Simulation summary

DFT (r2SCAN) predicts that BaMg2P2 [P-3m1] (temperature: 600, doping: 21) has a conductivity effective mass m*_c at 600 K for an electron concentration of 10²¹ cm⁻³ of 0.54 mₑ, a N_v*K* at 600 K for an electron density of 10²¹ cm⁻³ of 4.1, a peak thermoelectric power factor (PF) for electrons along the most favorable axis at 600 K with a constant relaxation time of 10 fs of 56.9 μW/(cm K²), a conductivity mass for p-type doping of 10²¹ cm⁻³ at 600 K of 0.88 mₑ, a complexity factor N_v*K* for p-type doping of 10²¹ carriers/cm³ at 600 K of 4.4 and a (S²σ)_max for hole doping along the highest-PF axis (CRTA, τ = 10 fs, T = 600 K) of 51.2 μW/(cm K²). DFT (r2SCAN) predicts that Tl3NbTe4 [I-43m] (temperature: 600, doping: 21) has a conductivity effective mass m*_c at 600 K for an electron concentration of 10²¹ cm⁻³ of 1.18 mₑ, a N_v*K* at 600 K for an electron density of 10²¹ cm⁻³ of 4.0, a peak thermoelectric power factor (PF) for electrons along the most favorable axis at 600 K with a constant relaxation time of 10 fs of 52.0 μW/(cm K²), a conductivity mass for p-type doping of 10²¹ cm⁻³ at 600 K of 0.84 mₑ, a complexity factor N_v*K* for p-type doping of 10²¹ carriers/cm³ at 600 K of 4.9 and a (S²σ)_max for hole doping along the highest-PF axis (CRTA, τ = 10 fs, T = 600 K) of 57.1 μW/(cm K²). DFT (r2SCAN) gives Na2ThP2 [P-3m1] (temperature: 600, doping: 21) a conductivity effective mass m*_c at 600 K for an electron concentration of 10²¹ cm⁻³ of 1.13 mₑ, a N_v*K* at 600 K for an electron density of 10²¹ cm⁻³ of 4.2, a peak thermoelectric power factor (PF) for electrons along the most favorable axis at 600 K with a constant relaxation time of 10 fs of 67.8 μW/(cm K²), a conductivity mass for p-type doping of 10²¹ cm⁻³ at 600 K of 1.57 mₑ, a complexity factor N_v*K* for p-type doping of 10²¹ carriers/cm³ at 600 K of 5.1 and a (S²σ)_max for hole doping along the highest-PF axis (CRTA, τ = 10 fs, T = 600 K) of 84.9 μW/(cm K²).